DFT results

| crystal | space group | system | theory | remark | result | lab value |
|---|---|---|---|---|---|---|
| decomposition of *AlH(CH3) to *AlH and *CH3 over RuAl(110) | - | - | non-spin-polarized r²SCAN+rVV10//rev-vdW-DF2 in VASP | the same calculation in rev-vdW-DF2 missed its lab check; these minima needn't be the lowest | E_a (forward, from the last local minimum before the TS) 1.554 eV; transition-state energy relative to the local minimum just after it on the reaction path 0.956 eV | - |
| gas-phase abstraction from Zn(C2H5)2 by NH2 to form Zn(C2H4)(C2H5) and NH3 | - | - | ωB97X-D3(BJ) | - | entropy of the doublet transition state relative to the separated reactants at 298 K and 1 bar -149.9 J/(mol K); zero-point energy correction to the activation enthalpy from separated reactants (doublet pathway) -1.4 kJ mol⁻¹ | - |
| In-Ga-O in the amorphous phase (In:Ga at. ratio 1:2) | - | O atom (bonded to 1 In and 2 Ga; 2.90 Å from the defect) (the lower in coupling of 2 such) at an O vacancy holding two H (charge 0; as two H on metals; the missing O was bonded to 2 In and 1 Ga; nearest metals Ga at 1.9 Å, Ga at 2.7 Å, In at 2.9 Å, Ga at 3.2 Å and In at 3.3 Å) | r2SCAN meta-GGA | such values missed their lab check; a learned potential made the glass | NQCC C_Q for ¹⁷O 4.53 MHz; quadrupolar asymmetry 0.77 | - |
| HfO2 in the orthorhombic Pbcn structure with 12.5% Cr on the cation sublattice and 3.12% charge-compensating vacancies on the O sublattice | - | stress-free, one quasi-random Hf28Cr4O62 cell | r²SCAN+rVV10 | not checked against measurements | ΔE vs. Pca2_1 40.7 meV per formula unit | - |
| zinc-blende GaP | - | nickel atom occupying a gallium lattice site, in its lowest form at each charge | HSE06 hybrid DFT | the spin is unsure; not checked against measurements | acceptor ionization energy (0/-) 0.35 eV; ∂(ε(0/-1) − E_VBM)/∂P 11 meV/GPa; shift per unit pressure of the (0/-1) trap depth measured from the conduction band edge, E_C − E_T -31 meV/GPa | GaP (F-43m): defect level above the valence band 0.5 eV (for Ni, single acceptor (0/-)) |
| amorphous mixed oxide of indium, gallium and zinc in the atomic proportions 5:1:3 | - | O atom (bonded to 2 In and 2 Zn; 2.75 Å from the defect) at two interstitial H from a split H2 (charge 0; as one H on metal and a hydroxyl; the metals nearest to either H are Zn at 1.7 Å, Zn at 2.0 Å, In at 2.5 Å, In at 2.6 Å and In at 2.6 Å) | LAK on r²SCAN geometries | such values missed their lab check; a learned potential made the glass | NQCC C_Q for ¹⁷O 2.46 MHz | - |
| diamond-cubic Ge | Fd-3m | Sb on Ge's site next to Sn on Ge's site, at the measured lattice, charge +1, atom: Ge with 3 Ge at 2.44 to 2.45 Å and 1 Sb at 2.61 Å, 2.6 Å from the defect | PBEsol ΔSCF on r²SCAN geometries | such values missed their lab check; one k-point can split like atoms by about 0.3 eV | Ge 2p core-level shift relative to the perfect crystal 0.39 eV | - |
| Pd2Si | P-62m | vacancy-mediated antimony diffusion, on Pd's site, paired with a vacancy of Pd | r2SCAN meta-GGA | - | Q_B(Sb, TS) from Bader charge analysis 0.47 e; local magnetic moment on Sb in the transition state 0 Bohr magnetons; relaxation volume at the saddle point 12.8 Å^3; d_min(Sb-Pd) at the TS 2.64 Å; d_min(Sb-Si) at the TS 2.85 Å | - |
| Sn_4 on single-layer WS2 | - | lowest form found, unreacted with the surface | rev-vdW-DF2 | the same calculation in r2SCAN+rVV10 missed its lab check; a cluster changed between flat and heaped in this method; the flat form isn't level | −E_form per atom of the adsorbed cluster, relative to isolated adatoms (positive = stable) 1.48 eV; single-atom removal energy, referenced to an isolated adatom on the surface 2.32 eV; splitting energy into 2-atom + 2-atom adsorbed clusters 2.37 eV | - |
| IrSi | Pnma | diffusion of interstitial bromine, at rest Br takes a site of Si and pushes that atom out, in the fastest direction, along [010], under 1 bar of Br2, as if the solution stayed dilute and no compound formed | PBEsol + harmonic transition-state theory on rescaled r²SCAN geometries and vibrations | not checked against measurements; the lowest interstitial has a host atom off its site, which may take a high barrier to reach; the small cell strains the interstitial, raising its energy; the small cell strains the saddle, raising its energy | log10 permeability in atoms/(m·s) at 100 °C -76.3; log10 permeability in atoms/(m·s) at 400 °C -34.6; log10 permeability in atoms/(m·s) at 800 °C -15.1 | - |
| hydroxylated m-HfO2(-111) (2.3 terminal OH and 2.3 μ-OH per nm²) | - | band of the Hf-O stretch of O bonded to three Hf and Si (one mode per cell) at the reacting site after the step O-H* + Si(nPr)Cl3 → O-Si(nPr)Cl2* + HCl, 1.3 nm² cell | r²SCAN+rVV10 | not checked against measurements; the product may have lower forms; less sure, as it couples to atoms that were held | IR intensity per cell from the dynamic dipole normal to the surface 0.1 km/mol | - |
| hydroxylated monoclinic ZrO2(-111), with 4.5 bridging OH per nm² | - | surface O atom (bonded to 2 Zr, and to Zr of the adsorbate; 0.4 Å below the adsorbate-free surface's top heavy atom) beside the adsorbed product of the step (O)2Zr(NEtMe)2* + H2O → (O)2Zr(NEtMe)(OH)* + HNEtMe (earlier: Zr(NEtMe)4 binds at O-H and loses NEtMe as HNEtMe, then the grafted group loses NEtMe as HNEtMe to another O-H), coverage 0.75 per nm² | HSE06 ΔSCF on r²SCAN+rVV10 geometries | its lab check passed, but had no case like this; the product may have lower forms | BE(O 1s) relative to E_vac of the surface prior to adsorption (single-line experimental calibration) 534.24 eV; oxygen 1s core-electron binding energy shift (ΔCEBE) from the same level in the substrate -0.39 eV | - |
| amorphous mixed oxide of indium, gallium and zinc in the atomic proportions 3:1:1 | - | O atom (neighbours In at 2.10 Å (which has 5 O), In at 2.12 Å (5 O), In at 2.16 Å (6 O)), defect-free, quenched sample 8, 1 eV broadening, energy scale calibrated to ZnO's measured peak | LAK with a full core hole on r²SCAN geometries | such values missed their lab check; a learned potential made the glass | location of the 5th of 5 maxima in the O K-edge absorption cross-section 542.6 eV | - |
| 2H-MoTe2 (P63/mmc) with Sb on 6.25% of the Te sites (1.6×10²¹ cm⁻³) | - | bulk layered crystal, periodic array of neutral dopants, at the undoped r2SCAN+rVV10 lattice, no spin-orbit coupling | TASK on r²SCAN+rVV10 geometries | the same calculation in HSE06 missed its lab check; the band is ill-defined at some k-points; the mass is rough, as the band is strongly mixed | optical (conductivity) effective mass of holes 1.49 m_e; bare plasma frequency ω_p 1.23 eV | - |
| a 6-atom Al cluster on bare rutile TiO2(110) | - | lowest form found, unreacted with the surface | DFT (PBEsol) | the same calculation in r2SCAN+rVV10 missed its lab check; an atom lies within the surface; a much lower form counts as reacted only by a slightly stretched bond; includes the cost of raising sunken adatoms to the surface; includes a change of depth between the clusters; the intact adatom is only metastable; rests on an intact structure that is metastable against reacting with the surface; the program warned about an electronic state; depends on the slab's thickness | single-atom removal energy, referenced to an isolated adatom on the surface -4.73 eV | - |
| Al-site Mn at the commensurate NiAl(110)/3C-SiC(111) heterointerface, Si-terminated on the SiC side | - | substituting on the most open Al site, one solute atom per 1.16 nm², matched at 10:14 surface cells, rotated by 10.9°, SiC strained by 1.4% and -0.6% | r2SCAN meta-GGA | not checked against measurements; an idealized interface, with no sites tried inside the SiC | solute binding energy relative to a substitutional site in bulk NiAl, negative if bound 0.01 eV | - |